## ZnIrZr (space group Cmcm)
r²SCAN results
permittivity at 633 nm (ε1): 4.1
permittivity at 633 nm (ε2): 15

## Ni₂Sr₃Si₃ (space group Cmcm)
r²SCAN results
nearest neighbours (Ni–Si): 2.30 Å
nearest neighbours (Sr–Si): 3.02 Å
nearest neighbours (Sr–Ni): 3.10 Å

## TaSrTeO₆ (space group P3̄1c)
r²SCAN results
daylight through a 10 nm film: 78 %
width of hyperbolic range: 0.41 eV
mean interband ε2 from 800 to 2500 nm: 0.00

## C₄H₆O₃ (space group P2₁/c)
r²SCAN+rVV10 results
electron mass (at 5° from c): 1.4 m_e
electron mass (along b): 5.0 m_e
electron mass (at 5° from the normal to the bc plane): 6.1 m_e

## Ni₄YB (space group P6/mmm)
r²SCAN results
mean Bader basin volume (Y): 13.9 Å³
mean Bader basin volume (Ni): 12.8 Å³
mean Bader basin volume (B): 7.8 Å³

## GaCu₃Pd₄ (space group I4/mmm)
r²SCAN results
colour CIELAB (L*): 82
colour CIELAB (a*): 1
colour CIELAB (b*): 7
colour CIELAB (C*): 7

## Ti₆CO₂ (space group Pnnm)
r²SCAN results
calculated band gap: 0.00 eV

## SnNiCu₂S₄ (space group C2)
r²SCAN results
resistivity times mean free path along worst axis: 624 ×10⁻¹⁶ Ω m²

## GaTi2Te4 (space group C2/m)
r²SCAN+rVV10 results
nearest neighbours (Ti–Te): 2.74 Å
nearest neighbours (Ga–Te): 3.01 Å

## PbCaTeO₆ (space group P312)
HSE results
calculated band gap: 3.37 eV

## PtRbCsS₂ (space group Imm2)
r²SCAN+rVV10 results
energy of formation: -1.10 eV/atom

## InAg₃Mg₄ (space group P4/mmm)
r²SCAN results
plasma frequency: 6.97 eV
rms Fermi velocity: 11.6 ×10⁵ m/s
resistivity times mean free path: 12.2 ×10⁻¹⁶ Ω m²
lowest plasma frequency: 6.79 eV
highest plasma frequency: 7.05 eV
resistivity times mean free path along best axis: 11.9 ×10⁻¹⁶ Ω m²